Q: What does HSE06-D3(BJ)//r²SCAN+rVV10 with a CCSD(T) cluster correction give for the etch step (*Si)2(*SiH)Si(NH2) + HF(g) + H2O(g) → (*Si)2(*SiH)SiF + H2O(g) + NH3(g) (HF replacing NH2, with H2O as the proton's relay) on Si(100)-(2×1), with one NH2 and one H on each dimer, and every NH2 on the same side of the row (1.18 nm² cell) (remark: r2SCAN+rVV10 missed its lab check on barriers)?
A: The E(TS) − E(adsorbed reactants) is 0.75 eV, the E(TS) − E(separated reactants) is -0.46 eV, the transition-state energy relative to the adsorbed products is 1.03 eV and the effective barrier (largest energy rise from an earlier to a later state along the pathway, including desorption) is 0.75 eV.

Task: estimate the HSE06-D3(BJ)//r²SCAN+rVV10 with a CCSD(T) cluster correction result for the etch step (*O)3Si(CH3) + HCl(g) → (*O)2SiCl(CH3) + *OH (HCl breaking the Si-O back bond) on amorphous SiO2 with 4.1 Si-CH3 per nm² (at the Si that starts bonded to O at 1.61, O at 1.64, O at 1.66 and C at 1.84 Å, whose 1.66 Å bond breaks, 1.45 nm² cell) (remark: r2SCAN+rVV10 missed its lab check on barriers; may include the release of crowding strain; one patch of a glass that a learned potential made; one site of one small amorphous model).
Answer: E(TS) − E(adsorbed reactants) 1.59 eV, E(TS) − E(separated reactants) 1.23 eV and activation energy of the reverse reaction 2.16 eV